AgScSe₂(10-10) (P-3m1)/TeO₂(110) (P4₁2₁2), coincidence cell 3 / r²SCAN+rVV10 with HSE06 band edges / band offset VBM(AgScSe₂) − VBM(TeO₂) 2.26 eV / band offset CBM(AgScSe₂) − CBM(TeO₂) -0.515 eV